Computed values

We ran RPBE//rev-vdW-DF2 on the dissociation of adsorbed MoO2F into adsorbed MoO2 and F on Mo(321) (remark: this method puts whole depositions too far uphill) and found that its ΔE_rxn (species adsorbed separately) is -0.96 eV.